Calculations on Ni_{Co} (6-fold site) in LaCo4B (lanthanum cobalt boride) [P6/mmm] (12.5% Ni substitution) with HSE12s (remark: doubtful: the cell isn't fully relaxed) yield a density of states within about 0.4 eV of the Fermi level of 0.428 states/eV per atom, a spin polarisation near the Fermi level of -12.73 %, a net spin moment of the cell of 12.72 μB and a largest spin moment on one atom of 2.550 μB. Calculations on Ba3Ta4O12 [Im-3m] with r2SCAN yield a density of states within about 0.4 eV of the Fermi level of 0.178 states/eV per atom. Calculations on Ti_{Sb} in enargite-type Cu3SbS4 (site fraction 1/4) with r2SCAN yield a density of states within about 0.4 eV of the Fermi level of 0.359 states/eV per atom. Calculations on Zn_{Ir} in IrNi6Cu intermetallic [P4/mmm] (site fraction 1/4) with r2SCAN+rVV10 yield a density of states within about 0.4 eV of the Fermi level of 0.978 states/eV per atom, a spin polarisation near the Fermi level of -52.10 %, a net spin moment of the cell of 18.35 μB and a largest spin moment on one atom of 1.008 μB. Calculations on Bi_{In} (4-fold site) in In3S4 (indium sulfide) [I41/amd] (site fraction 1/12) with r2SCAN+rVV10 yield a density of states within about 0.4 eV of the Fermi level of 0.291 states/eV per atom. With HISS+SOC, we obtain for Nb4VTl [Amm2] a density of states within about 0.4 eV of the Fermi level of 0.524 states/eV per atom and an energy of mixing from V5Tl and Nb5Tl in the Cmmm structure of 6.190 meV/atom. Calculations on NiBi intermetallic [Cmcm] with PBEsol yield a density of states within about 0.4 eV of the Fermi level of 0.632 states/eV per atom. Calculations on neutral Va_{As} in ZrNbCAs [P-3m1] (32-atom simulation cell) with MS0 yield a density of states within about 0.4 eV of the Fermi level of 0.298 states/eV per atom. Calculations on neutral Au_{Cu} (site 1 of 5) in AuCu5Sn3Bi3 intermetallic [P3m1] (36-atom simulation cell) with PBEsol yield a density of states within about 0.4 eV of the Fermi level of 0.387 states/eV per atom. Calculations on HfZr3C2N2 [Pmm2] with BLYP yield a density of states within about 0.4 eV of the Fermi level of 0.242 states/eV per atom. Calculations on Ta7Ag intermetallic [Im-3m] with PBEsol yield a density of states within about 0.4 eV of the Fermi level of 1.023 states/eV per atom, a shear modulus (Hill average) of 65.42 GPa, a Young's modulus (Hill average) of 177.2 GPa, an elastic constant C11 of 272.9 GPa, an elastic constant C12 of 168.2 GPa and an elastic constant C44 of 75.95 GPa. With SCAN, we obtain for Li_{Pd} (site 2 of 3) in Mg2Pd3Sn2 intermetallic [R3m] (site fraction 1/12) a density of states within about 0.4 eV of the Fermi level of 0.364 states/eV per atom. Calculations on neutral Ga_{Ir} (9-fold site) in Y4Ir4Ga intermetallic [C2/m] (27-atom simulation cell) with PBEsol yield a density of states within about 0.4 eV of the Fermi level of 0.637 states/eV per atom. With HISS, we obtain for Pt_{Pd} (next to 4 Ag, 2 La and 6 Pd) in LaPd5Ag2 intermetallic [C2/m] (site fraction 1/20) a density of states within about 0.4 eV of the Fermi level of 0.169 states/eV per atom. Calculations on a neutral Sn vacancy (4-fold site) in Sr2Ir4ZnSn3 [P-4m2] (30-atom cell) with mTASK yield a density of states within about 0.4 eV of the Fermi level of 0.436 states/eV per atom. With SCAN+rVV10, we obtain for PdGaO2 [P63/mmc] a density of states within about 0.4 eV of the Fermi level of 0.126 states/eV per atom.